Calculated properties

HSE06 predicts that the vacancy–manganese complex (V_Ga–Mn_Ga) in wurtzite gallium mononitride (charge +2, spin 5/2, about Cs symmetry, nucleus: Ga with 4 N at 1.92 to 2.00 Å, 3.17 Å from the atom with the most spin, mean of 2 alike) (remark: a state with opposed spins is lower; the ground state is unsure; the isotropic part lacks core polarization) has a principal ⁶⁹Ga hyperfine value (smallest in size) of 13.4 MHz, a principal ⁶⁹Ga hyperfine value (middle in size) of 13.7 MHz and a principal ⁶⁹Ga hyperfine value (largest in size) of 15.8 MHz.
HSE06 gives the vacancy–magnesium complex (V_As–Mg_Ga) in zincblende gallium monoarsenide (charge +1, spin 1/2, about C3v symmetry, nucleus: Ga with 4 As at 2.47 to 2.49 Å, 3.82 Å from the atom with the most spin, mean of 3 alike) (remark: this charge is never the stable one; not fully relaxed; the isotropic part lacks core polarization) a principal ⁶⁹Ga hyperfine value (smallest in size) of 12.9 MHz, a principal ⁶⁹Ga hyperfine value (middle in size) of 13.3 MHz and a principal ⁶⁹Ga hyperfine value (largest in size) of 17.4 MHz.